Calculated properties

Crystal; Space group; System; Functional; Remark; Result
amorphous In2O3; -; "O atom (bonded to 4 In; 3.03 Å from the defect) at interstitial H (charge -1; as a hydroxyl; nearest metals In at 2.5 Å, In at 2.7 Å, In at 2.8 Å, In at 2.9 Å and In at 2.9 Å)"; r²SCAN; "such values missed their lab check; a learned potential made the glass; it may ionize in a larger cell; metals trap two of the electrons, and in HSE06 such forms are almost never as stable as charge +1; includes a lasting rearrangement of the glass"; "C_Q(¹⁷O) 1.40 MHz; asymmetry η_Q of the quadrupole coupling tensor 0.52"
SiO2 glass of ordinary density modelled by the bond-switching method; -; reaction Si-O + HBr → Si-Br + H-O of one molecule with one Si-O bond, mean from a sample of 3 typical bonds; r²SCAN+rVV10; "this method missed its lab check on reaction energies; the glass is a bond-switching model; at some sites the attacked bond doesn't fully break"; E(product) − E(empty glass) − E(free molecule) 1.45 eV
gaseous Rh(SiH3)(CO); -; name: carbonyl(silyl)rhodium; binary-encounter-Bethe (BEB) theory on G0W0 levels//ωB97X-D3(BJ); not checked against measurements; "total EI cross section (50 eV) 14.4 Å²; total EI cross section (70 eV) 14.9 Å²; total EI cross section (100 eV) 14.5 Å²; total EI cross section (200 eV) 11.6 Å²; total EI cross section (500 eV) 6.89 Å²; total EI cross section (1000 eV) 4.19 Å²"
amorphous Si28B24N54C8H10 cell representing SiBCN with 8 at.% H; -; one NO molecule, at the transition state in the bottleneck of one simulation cell, centered 1.73 Å from the nearest atom of the unperturbed glass, shortest contact O···H 2.03 Å; r²SCAN+rVV10; "the glass is a bond-switching model; the search can miss sites where the gas takes an electron or reacts; for the intact gas, which may also react with the glass; what the saddle joins is unconfirmed; the barrier is only a lower bound for its path; the top is approximate, as no saddle converged"; "net Bader charge on the molecule -0.13 e; fraction of the gas-phase spin moment remaining localized on the molecule 0.90; molecular bond length 1.169 Å; largest shift in position of a host atom 0.47 Å; glass strain energy 0.16 eV"
beta-trisilicon tetranitride; -; Ir_Si, charge -2, spin 1/2, about C1 symmetry, nucleus: Si with 4 N at 1.64 to 1.76 Å, 3.14 Å from the atom with the most spin; HSE06; the ground state is unsure; "net unpaired spin inside the atomic Voronoi polyhedron 0.007 electrons; N_s↑ − N_s↓ in the atom's PAW sphere -0.001 electrons; p-orbital spin population in the atom's PAW sphere 0.001 electrons; atomic d spin population ρ_d (PAW sphere) 0.004 electrons"
monoclinic hafnium dioxide; P2_1/c, no. 14; Zr_Hf–In_Hf center, charge +1, spin 1, about C1 symmetry, nucleus: Hf with 7 O at 2.07 to 2.19 Å, 3.71 Å from the atom with the most spin; r²SCAN on HSE06 geometries; -; net unpaired spin inside the atomic Voronoi polyhedron -0.017 electrons
a-InGaZnO (In:Ga:Zn = 3:2:1); -; Ga atom (bonded to 5 O at 1.85 to 2.07 Å), quenched, defect-free, sample ID 5; r²SCAN with semicore states; "such values missed their lab check; a learned potential made the glass"; ⁷¹Ga C_Q 21.5 MHz
rhombohedral IGZO (ZnInGaO4); R3m, no. 160; Be_Ga, orientationally averaged, ordered configuration, 1×10²⁰ cm⁻³ defects in the +1 charge state, without scattering by free carriers; PBEsol (partly with r²SCAN force constants) + T-matrix and Boltzmann transport; "the same calculation in r2SCAN missed its lab check on dopants that give free carriers; the defect's scattering is probably a little low; the real, disordered material conducts heat much less well"; "lattice thermal conductivity κ_L at 200 K 27.2 W/(m·K); lattice thermal conductivity κ_L at 400 K 12.8 W/(m·K); lattice thermal conductivity κ_L at 600 K 8.58 W/(m·K)"
first transition state for hydrolysis of the Si-O bond of the SiO2 cluster model Si(OH)3-OSi(OSiH3)3 in aqueous solution; -; "3 further explicit waters, in pure water, associative path; at this point: Si-O forms"; B3LYP-D4/C-PCM; -; "length of the Si–O bond to the leaving group 1.686 Å; absolute value of the imaginary frequency 107 cm^-1; incipient Si–O bond length 2.287 Å; angle between the forming bond and the leaving-group bond 176 degrees"
elementary step Ru(acac)3* → Ru(CH3C(O)CHC(CH2)O)(acac)2* + H* on Ru(0001) with 5.7 NH nm⁻² preadsorbed; -; 1.59 nm² cell, acac: acetylacetonate; harmonic transition-state theory on r²SCAN+rVV10//rev-vdW-DF2; "the same calculation in rev-vdW-DF2 missed its lab check on clean surfaces' barriers; may be too fast, as any rise to the separated fragments isn't counted"; "base-10 logarithm of the forward reaction rate constant in s⁻¹ at 200 °C 11.9; base-10 logarithm of the forward reaction rate constant in s⁻¹ at 300 °C 11.9; base-10 logarithm of the forward reaction rate constant in s⁻¹ at 400 °C 12.0"
a shorted capacitor of polar (Pca21) Hf0.5Zr0.5O2 (001) between HfN(001) electrodes; -; 8 cation planes thick, ordered alloy, rock-salt HfN strained to fit the film, abrupt single-domain model, polarization counted from cubic fluorite; RPBE on r²SCAN+rVV10 geometries; "the same calculation in HSE06 missed its lab check; the film became distorted at an interface"; "electron SBH at the interface on the tail side of the polarization vector 1.80 eV; n-type Schottky barrier with polarisation pointing towards the interface 0.88 eV; φ_Bp at the interface where P points from the electrode into the film 2.34 eV; hole Schottky barrier height with polarization pointing toward the interface 3.26 eV"
reaction Ti(N(CH3)2)4* → Ti(N(CH3)2)3* + N(CH3)2* on Si-terminated C54-TiSi2(111) precovered with 7.7 CH3 per nm²; -; in-plane cell area 1.82 nm²; r²SCAN+rVV10//rev-vdW-DF2; "the same calculation in rev-vdW-DF2 missed its lab check on clean surfaces' barriers; the barrier may be too high, as the path starts above the reactants' lowest state; the surface itself rearranges; the layer rearranges into a higher form than its reference, and a lower one may exist"; transition-state energy referenced to the vapor-phase reactant 1.72 eV
the reaction SiClCH3* → CH3* + SiCl* on Mo/Si-terminated tetragonal MoSi2(110); -; -; r²SCAN+rVV10//rev-vdW-DF2; the same calculation in rev-vdW-DF2 missed its lab check; barrier height from the adsorbed reactant to the transition state 1.03 eV
Cl-terminated Si(001)-(2×1); -; "reaction SiH4(g) + Cl* → SiH3* + HCl(g) (exchange with a surface group; the two bonds swap partners) at a surface Ge atom next to Si, A = 2.36 nm² per surface cell"; RPBE//r²SCAN+rVV10; "not checked against measurements; a higher saddle may lie on the way; other bonds change too; the saddle covers only a later part of the step; the saddle covers only part of the step"; reverse reaction barrier relative to the adsorbed product state 1.10 eV
pristine W(110); -; Ru atom (bonded to 8 C, and to W of the surface) of intact adsorbed RuCpEt(CO)2, adsorbed at an areal density of 0.88/nm²; r²SCAN on r²SCAN+rVV10 geometries; -; "Q_Bader of Ru (ground state) 0.51 e; net Bader charge of the core-ionized ruthenium atom, core-hole charge included 0.17 e; adsorbate's uptake of Bader electrons in response to core ionisation (overstates the charge transfer) 0.98"
initially bare ZrN(100) after substitution of 4.8 N/nm² by O; -; removal of one surface atom as Zr(g), surface area of 0.84 nm² per cell; r²SCAN+rVV10; "not checked against measurements; an upper bound"; removal energy of the most easily removed site found, with surface species providing any ligands 7.30 eV